compound & system & method & remark & result \\
\hline
a-HfO2 surface at a coverage of 6.7 OH/nm² & band of the Hf-Cl stretch of Cl bonded to Hf (mixed with the antisymmetric Hf-O stretch of OH bonded to two Hf; 2 modes per cell) at the reacting site before the step O-HfCl3* + H2O → O-HfCl2(OH)* + HCl (earlier: HfCl4 binds at O-H and loses Cl as HCl), cell covering 1.2 square nanometres & r2SCAN+rVV10 & not checked against measurements; one small patch, and a learned potential made the glass; less sure, as it couples to atoms that were held & infrared intensity (per cell, field normal to the surface) 42 km/mol \\
Nb2O5 (amorphous) & one triplet O2 molecule, at one cell's bottleneck, in a ring of 8 Nb and 8 O atoms, centred 1.94 Å from the nearest atom of the undisturbed glass, closest contact O to O 2.37 Å & r2SCAN+rVV10 & not checked against measurements; a learned potential made the glass; bonds of the glass change; the search can miss sites where the gas takes an electron or reacts; a lower path may be missing; counted from a lower form of the glass & barrier to diffusion (highest point of the easiest path through the glass, relative to the lowest site) 1.94 eV \\
polar orthorhombic (Pca21) ZrO2 & clamped to the polar phase's (011) plane at -2% biaxial strain, in its own lowest orientation & PBEsol & not checked against measurements & energy relative to the polar Pca21 film 0.0 meV per formula unit \\
amorphous InGaZnO_x (In/Ga/Zn molar ratio 10/1/1) & O atom (bonded to 3 In and 1 Zn; 3.23 Å from the defect) at an O vacancy holding one H (charge -1; as H on metal; the missing O was bonded to 4 In; nearest metals In at 2.0 Å, In at 2.5 Å, In at 2.5 Å, Ga at 2.7 Å and In at 3.2 Å) & r2SCAN & such values missed their lab check; a learned potential made the glass; it may ionize in a larger cell; metals trap two of the electrons, and in HSE06 such forms are almost never as stable as charge +1; includes a lasting rearrangement of the glass & quadrupole coupling C_Q of ¹⁷O 3.10 MHz; field-gradient asymmetry η 0.68 \\
activated complex for sulfur diffusion into the silicon-terminated (011) face of PtSi & cell axes b < a < c, 1.3 S per nm², linking the favoured site ≤ 2.37 Å deep and the favoured site 2.37–4.73 Å deep & rev-vdW-DF2 & the saddle leads to a state with a displaced host atom & height of S above the clean surface's top atoms -2.51 Å; distance from S to the nearest Si 2.16 Å; distance from S to the nearest Pt 2.33 Å; Bader charge of S -0.68 e \\
GaN(10-10) surface with every topmost Ga capped by one NH2 and every topmost N by one H & O atom (in O2; bonded to O, and to Ga of the surface; accepting an H bond from N) of reacted O3 (split into H2NO (with NH2 from the slab, with no bond to the surface) and O2 (on Ga)), adsorption density 1.01 nm⁻² & HSE06 ΔSCF on r2SCAN+rVV10 geometries & not checked against measurements; other products may be lower & core-level O 1s binding-energy shift (relative to O bonded to O in gaseous O3) -5.65 eV \\
reaction Cu(hfac)(cod)* → Cu(cyclo[CCH2CH2CHCHCH2CH2CH])(hfac)* + H* on Al-terminated θ-CuAl2(001) precovered with 13.7 H per nm² & 1.83 nm² cell, cod: 1,5-cyclooctadiene, hfac: hexafluoroacetylacetonate & rev-vdW-DF2 & this method missed its lab check on clean surfaces' barriers; the barrier may be too high, as the path starts above the reactants' lowest state; the surface itself rearranges; the layer rearranges into a higher form than its reference, and a lower one may exist; may include a further rebuilding of the surface; a lower path, on which other bonds change too, may exist; it binds differently on the clean surface & energy of the transition state less that on the clean surface, both relative to the gas 1.28 eV \\
amorphous InGaZnO_x (In/Ga/Zn molar ratio 2/1/2) & In atom (bonded to 5 O; 2.83 Å from the defect) at interstitial H (charge +1; as a hydroxyl; nearest metals Zn at 2.5 Å, Zn at 2.6 Å, In at 2.8 Å, In at 2.8 Å and In at 3.2 Å) & r2SCAN & such values missed their lab check, which had only other elements; a learned potential made the glass; includes a lasting rearrangement of the glass & quadrupole coupling C_Q of ¹¹⁵In -216 MHz; field-gradient asymmetry η 0.62 \\